Simulation summary

orthorhombic Fe₃Co₅ [Pmm2], using the Ir₃Co₅ cell parameters; r²SCAN (remark: doubtful: a control may not isolate what it is meant to, or may not be quite as described); density of states within about 0.2 eV of the Fermi level 0.775 states/eV per atom; spin polarisation near the Fermi level -66.16 %; largest spin moment on one atom 2.961 μB
TaGe [P63/mmc]; AM05; density of states within about 0.2 eV of the Fermi level 0.500 states/eV per atom; mean Fermi velocity 5.589 10⁵ m/s
monoclinic ScNb₂O₆ [P2₁/c]; HSE; computed band gap 0.00 eV
cubic Pb₇SnSe₈ [Fm-3m]; HSE; computed band gap 0.35 eV
C10H12N2Se4 [P-1]; rVV10; electron effective mass 1.75 electron masses
hexagonal W₂N₃ [P6₃/mmc]; rVV10; volume 11.5 Å³ per atom
rhombohedral Ta₂Nb₃Ti₂ [R-3m]; DFT-LDA; density of states within about 0.2 eV of the Fermi level 1.742 states/eV per atom
trigonal SiGe [P3m1]; GGA-PBEsol; hole mass (harmonic mean over directions) 0.179 m_e